Pr3Si2O8Cl (C2/c) by r²SCAN → elastic modulus c46 -0.9 GPa